DFT results

According to ωB97M-V//r2SCAN+rVV10, the etch reaction ZnCl2(s) + 2 THF(g) → ZnCl2(THF)2(g) of bulk ZnCl2 (Pna21) (remark: only r2SCAN+rVV10 has a lab check's verdict) has an overall reaction energy, normalised to the number of atoms removed of -0.10 eV.

At the r2SCAN on HSE06 geometries level, a Pt dopant on a Si site in beta-silicon nitride (charge -1, spin 1/2, about C1 symmetry, nucleus: Si with 4 N at 1.65 to 1.75 Å, 3.09 Å from the atom with the most spin) (remark: the isotropic part lacks core polarization) shows an isotropic ²⁹Si hyperfine parameter A_iso of -5.97 MHz and an anisotropic part b of the silicon-29 hyperfine interaction (where A∥ = a + 2b) of -0.72 MHz.